formula & symmetry & theory & result \\
\hline
MoNbCo6 & P4/mmm & LDA & cell volume per atom 11.0 Å^3/atom \\
PtCoSi$_{2}$ & P4/mmm, no. 123 & BLYP & DOS within ~0.2 eV of E$_{F}$ 0.596 states/eV per atom; mean Fermi speed 5.252 10⁵ m/s \\